DFT results

* herzenbergite (SnS), (110) slab, 3.8 Å thin film: HSEsol computed smallest direct gap 1.634 eV; vs experimental value: bulk SnS (orthorhombic, Pnma): smallest direct gap 1.3 eV (approximate)
* BiSbS2I2 (#26), nanosheet, 1 ML: PBEsol+D3(BJ) computed band gap 1.6 eV
* Li2AgSn2 (#141): PET-MAD-S 1.6 (machine-learned potential) energy of formation -0.3 eV/atom
* ordered InSbSe1.5Te1.5 (#8): PBE+D3(BJ) lattice constant a 19.38 Å, lattice constant b 4.148 Å, lattice constant c 7.097 Å, density 6.448 g/cm³, mean distance to the nearest neighbour 2.815 Å, β of the conventional cell 99.36 °
* W2MoS4Se2, P_{Se} (next to 2 Mo and 1 W) in a sheet, substituted fraction x = 1/6: GGA-PBEsol (remark: doubtful: the moment doesn't fit the electron count, so bands are partly filled on this k-mesh) net spin moment of the cell 0.529 μB, largest spin moment on one atom 0.048 μB
* BaZnPF(100) surface (#129), 8.3 Å thin film: LDA (VWN) (remark: doubtful: it includes the strain energy of another functional's geometry) surface energy 0.7 J/m2
* Ru (Fm-3m), neutral Ru vacancy, 27-atom cell: GGA-PBE density of states within about 0.4 eV of the Fermi level 1.119 states/eV per atom
* Sc3P2 (#83): GGA-PBE lattice constant a 10.11 Å, lattice constant c 3.762 Å
* Sn2SiGe3(11-20) surface (#156), d_slab = 8.5 Å, hydrogen termination: GGA-PBE ionization energy 4.6 eV
* C15 HfV2 (#227), neutral Hf_{V}, supercell of 24 atoms, under vanadium-rich conditions: r²SCAN defect formation energy 0.4 eV
* ordered K2Se0.25S0.75 (#221): PBEsol+D3 (remark: doubtful: it includes the strain energy of another functional's geometry) energy of formation -1.1 eV/atom
* tetragonal BaWO4: HSE06@PBE computed widest gap near the Fermi level 6.417 eV, computed gap between filled and empty levels 6.417 eV